formula; symmetry; system; theory; remark; result
In4MnPd5; No. 123; -; GGA-PBEsol; not the ground state; "single-crystal elastic constant C13 132.4 GPa; single-crystal elastic constant C33 159.6 GPa; single-crystal elastic constant C44 65.74 GPa; maximum local spin moment 3.900 μB; isotropic Poisson ratio (VRH) 0.385; longitudinal sound speed in the polycrystalline material 4.241 km/s"
Mo2GaC; P-6m2; +2.25% shear strain between [1-100] and [11-20]; GGA-PBEsol; doubtful: the average over energy may be far from the value at the Fermi level itself, and can even change the other way; density of states N(E) averaged over approximately EF ± 0.2 eV 0.559 states/eV per atom